First-principles data

GW (G₀W₀@r2SCAN) predicts that ZnSnSbP [Cc, #9] has a theoretical VBM–CBM gap of 0.89 eV.